[PBEsol ΔSCF on HSE06 geometries] SiO2/Si0.5Ge0.5(001) stack with the Si0.5Ge0.5 coherently strained to silicon, Si atom (bonded to 3 O at 1.63 to 1.65 Å and 1 Si at 2.41 Å; 1.5 Å from the defect's centre; 1.3 Å into the amorphous SiO2 from the interface) at an O vacancy (charge 0; 2.7 Å into the amorphous SiO2 from the interface) in a stack (remark: atoms' shifts narrowly missed their lab check; one small model of the interface; the alloy is an ordered stand-in; the frozen core made Si's shifts 12% too large in test molecules): core-level Si 2p binding-energy shift (relative to the same atom without the defect) = -0.60 eV, initial-state part of the Si 2p shift (relative to the same atom without the defect) = -0.18 eV, final-state (screening) part of the Si 2p shift (relative to the same atom without the defect) = -0.42 eV
[r2SCAN+rVV10] HfO2(001) (monoclinic, hydroxylated, bridging OH at 7.6 nm⁻²), surface O atom (bonded to H, O and Hf; accepting an H bond from O; 0.8 Å above the adsorbate-free surface's top heavy atom) beside reacted XeF2 (split into Xe (with no bond to the surface) and 2 × F (on Hf)), surface concentration Γ = 0.95 nm⁻² (remark: other products may be lower): bond length O-H = 0.98 Å, bond length O-O = 1.47 Å, bond length O-Hf = 2.34 Å, hydrogen-bond length from H to its acceptor (accepted from O) = 2.04 Å
[r2SCAN] a Si dangling bond (backed by three N) with added H near the interface of Si3N4 on the polar faces of Al0.25Ga0.75N, 5.1 Å into the amorphous Si3N4 from interface 2, the N face, (000-1), of Al0.25Ga0.75N against Si3N4 (remark: one site in one model; shallow levels aren't counted; a lower structure may be missing; a form with H as a separate proton is probably lower): stable charge across the gap of Al0.25Ga0.75N = 0.00 e
[r2SCAN+rVV10] bare anatase TiO2(101), F atom (bonded to C, and to Ti of the surface) of intact adsorbed hexafluoroacetylacetone (enol), coverage 0.86 per nm² (remark: at best metastable, as a reacted form is lower): bond length F-C = 1.39 Å, bond length F-Ti (to the surface) = 2.49 Å, height above the adsorbate-free surface's top heavy atom = 1.4 Å
[PBEsol on rescaled r2SCAN geometries] vanadium disilicide (VSi2) (space group P6_222, #180), migration of the carbon interstitial (remark: not checked against measurements; reaching this path from the most stable site may cost more): migration barrier for diffusion in three dimensions (without zero-point energy) = 1.33 eV, migration barrier for diffusion in three dimensions (with zero-point energy from r2SCAN) = 1.31 eV
[r2SCAN] amorphous 2:1:2 indium-gallium-zinc oxide, Zn atom (neighbours O at 1.91, 1.99 and 1.99 Å; H at 1.76 Å; nearest metal In at 2.93 Å; 1.76 Å from the defect) at an O vacancy with one H 3.3 Å away (charge 0; as H on metal; the missing O was bonded to 1 In, 1 Ga and 1 Zn; the metals nearest to the vacant site are In at 1.7 Å, Zn at 2.1 Å, In at 2.2 Å, Ga at 3.4 Å and In at 3.5 Å) (remark: a learned potential made the glass; this form is never the stable one in HSE06): net s spin on the atom (in its PAW sphere) = -0.002 electrons, net p spin on the atom (in its PAW sphere) = 0.000 electrons, net d spin on the atom (in its PAW sphere) = 0.009 electrons
[LC-ωPBE-D3(BJ)/SMD//B3LYP-D4] B–N bond breaking in the BN model cluster B(NH2)(OH)–NHB(NH2)2 by H3PO4 in water, with 3 extra explicit water molecules and 1 M etchant, via an associative route (remark: this method missed its lab check): Gibbs energy of the product complex relative to the separated reactants (25 °C) = -64.3 kJ/mol
[HSE06-D3(BJ)//r2SCAN+rVV10] α-cristobalite SiO2(101) with 4.9 single silanols per nm², reaction O-Mn(iPr-amd)* + N2H4 → O-Mn(NHNH2)* + HiPr-amd (co-reactant's ligand exchange; following O-H* + Mn(iPr-amd)2 → O-Mn(iPr-amd)* + HiPr-amd; the grafted Mn is bonded to one O and one OH of the surface; iPr-amd = N,N'-diisopropylacetamidinato), 1.63 nm² cell (remark: not checked against measurements): adsorption energy before reaction (negative if bound) = -1.15 eV, reaction energy (from the separated reactants to the separated products) = 0.85 eV, reaction energy (from the separated reactants to the adsorbed products, before desorption) = -0.50 eV, desorption energy of the gaseous product = 1.35 eV
[DD-r2SCAN] corundum (aluminum(III) oxide), Ge(Al) center, total spin moment of 1 μB in the -2 charge state and 0 μB in the -3 charge state (remark: one charge is never the lowest (negative U); such values missed their lab check): relaxation energy (charge -2, from the geometry of charge -3) = 1.70 eV, relaxation energy (charge -3, from the geometry of charge -2) = 1.85 eV
[HSE06 on r2SCAN geometries] In2O3 (Ia-3) at a substitutional Br doping level of 1.9×10²¹/cm³ (4.17% of O positions), periodically repeated neutral dopants, lattice constants fixed at the undoped r2SCAN values, no SOC (remark: not checked against measurements): Fermi level above the conduction band edge (undoped host with as many electrons in jellium) = 1.774 eV
[r2SCAN] amorphous Ga-Zn oxide (Ga:Zn = 1:1), O atom (bonded to 2 Ga and 1 Zn; 2.69 Å from the defect) at an O vacancy (charge +2; the missing O was bonded to 2 Ga and 1 Zn; nearest metals Ga at 1.9 Å, Zn at 2.0 Å, Ga at 2.7 Å, Ga at 3.3 Å and Zn at 3.4 Å) (remark: not checked against measurements; a learned potential made the glass; without the cell's charged background, about 0.2 eV higher per unit of positive charge; with the core hole its sign may differ): initial-state O 1s binding-energy shift (relative to its element's mean in the defect-free film) = -0.04 eV, initial-state O 1s binding-energy shift (relative to the same atom without the defect) = 0.43 eV
[RPBE//rev-vdW-DF2] HCOOH* + Br* → HCOO* + HBr* step on the (111) surface of Mo (remark: not checked against measurements): reaction energy (each species adsorbed separately) = 1.28 eV